DFT results

Formula & Symmetry & Theory & Energy of formation [eV per atom] \\
\hline
SbAlPAs & Cm & MACE-MPA-0 (machine-learned potential) & -0.10 \\
PtNi3Cu2 & P-3m1 & r2SCAN & -0.04 \\
CsVI6 & F-43m & optPBE-vdW & -0.93 \\
Fe4CoSi2 & R-3m & PBEsol & -0.40 \\